We ran DD-RSH-CAM on Sr on B's site in BN in F-43m (remark: this charge state isn't settled) and found that its distance from the Sr atom to its nearest neighbour, N (charge +3) is 2.04 Å, its displacement of the Sr atom from the lattice site (charge +3) is 0.01 Å, its distance from the Sr atom to its nearest neighbour, N (charge +2) is 2.03 Å, its displacement of the Sr atom from the lattice site (charge +2) is 0.11 Å, its distance from the Sr atom to its nearest neighbour, N (charge +1) is 1.98 Å and its displacement of the Sr atom from the lattice site (charge +1) is 0.26 Å.